CGe2Si3 in #44, Ga_Si (next to 2 C), with 16.7% gallium and +1.6% equibiaxial strain parallel to (001) in the ordered crystal's frame by r²SCAN → DOS within ~0.4 eV of EF 0.189 states/eV per atom
NbSi4Ti3 in #47 by r²SCAN → DOS within ~0.4 eV of EF 0.546 states/eV per atom